Simulation summary

We ran r2SCAN+rVV10 on MgYbRb$_{2}$As$_{2}$ (space group P$\bar{4}$m2) and found that its mean electron effective mass is 0.50 m_e. We ran r2SCAN+rVV10 on C$_{24}$H$_{36}$N$_{10}$Ni (space group P$\bar{1}$) and found that its mean electron effective mass is 7.40 m_e. We ran DFT-r2SCAN on BaGe(SO4)2 (space group R-3m) and found that its mean electron effective mass is 1.40 m_e. We ran DFT-r2SCAN on CaAlSiO4(OH) (space group P212121) and found that its mean electron effective mass is 0.44 m_e. When Li2BaSrAsP (space group P3m1) is calculated with DFT-r2SCAN, the mean electron effective mass is 0.56 m_e. When Ba2PH (space group P21/c) is calculated with r2SCAN+rVV10, the mean electron effective mass is 0.76 m_e. We ran DFT-r2SCAN on Ag$_{8}$SF$_{6}$ (space group R$\bar{3}$) and found that its mean electron effective mass is 0.40 m_e. When BaSr4Ti5O15 (space group P4/mmm) is calculated with DFT-r2SCAN, the mean electron effective mass is 0.72 m_e. When Tl$_{2}$FrF$_{7}$ (space group Cmmm) is calculated with DFT-r2SCAN, the mean electron effective mass is 0.41 m_e. When C12H13ClN2O3 (space group P21) is calculated with r2SCAN+rVV10, the mean electron effective mass is 17.00 m_e. We ran r2SCAN+rVV10 on C$_{15}$H$_{11}$NO$_{4}$ (space group P$\bar{1}$) and found that its mean electron effective mass is 3.80 m_e. We ran r2SCAN+rVV10 on CrCoCs$_{2}$S$_{4}$ (space group Fddd) and found that its mean electron effective mass is 5.10 m_e. When CaSiN$_{2}$ (space group P2$_{1}$/c) is calculated with DFT-r2SCAN, the mean electron effective mass is 1.10 m_e. When C$_{8}$H$_{12}$O$_{4}$ (space group P$\bar{1}$) is calculated with r2SCAN+rVV10, the mean electron effective mass is 5.60 m_e. We ran r2SCAN+rVV10 on SnHgK$_{2}$I$_{4}$ (space group C2/m) and found that its mean electron effective mass is 0.67 m_e. We ran r2SCAN+U on V$_{2}$MnCs$_{2}$O$_{6}$Br$_{2}$ (space group Cmm2) and found that its mean electron effective mass is 20.00 m_e.